Computed values

We ran HSE06 ΔSCF on r²SCAN+rVV10 geometries on a surface Hf atom (bonded to 6 O, and to O of the adsorbate; 3.2 Å below the adsorbate-free surface's top heavy atom) beside intact adsorbed acetylacetone (enol) on amorphous HfO2 surface with OH at an areal density of 6.7 nm⁻² (surface coverage 0.84 nm⁻²) (remark: its lab check passed, but had no case like this; one small patch, and a learned potential made the glass; its calibration, in a metal, may not carry over; less sure for a transition metal in a compound) and found that its Hf 4f7/2 binding energy (referenced to the vacuum level of the adsorbate-free surface, calibrated to one measured line) is 20.84 eV.